DFT results

Compound  Space group  System  Functional  Result  measured
Ta3Co4Ge2Si2  Immm  -  PBEsol  density of electronic states g(E) within roughly 0.4 eV on either side of the Fermi level 0.530 states/eV per atom  -
La2IrGe3  P6/mmm  substitutional Pd on the Ir site, 1-in-4 replacement  HSE06  density of electronic states g(E) within roughly 0.4 eV on either side of the Fermi level 0.343 states/eV per atom  -
Sb2S3 (antimony sulfide)  P2_1/c  -  r²SCAN+D3(BJ)  unit cell dimension a 4.251 angstrom; length of lattice vector b 9.829 angstrom; c 13.15 angstrom  -
V2W6CN7  P3m1  -  PBEsol  formation energy -0.6 eV atom⁻¹  -
CoPtNi3  I4mm  (110) surface, 5.5 Å film  PBEsol  mean nearest-neighbor separation 2.408 angstrom; film thickness (nucleus to nucleus) 3.821 angstrom; separation of the closest pair of atoms 2.348 angstrom  -
Ag2Ga4As2Se3S  C2  -  WC  volume 24 Å^3/atom  -
cinnabar-type mercuric selenide  -  -  rev-vdW-DF2  calculated maximum gap around the Fermi energy 0.607 eV; calculated E_LUMO − E_HOMO 0.607 eV  HgSe (F-43m): band gap = 0.0 eV (zero-gap material)
MgCd4HgS6  Cm  neutral Hg-on-Cd antisite defect (site 2 of 4), 36 atoms/cell  HSE06  average outward displacement of the defect's nearest neighbors 0.015 angstrom; maximum host-atom displacement 0.026 angstrom  -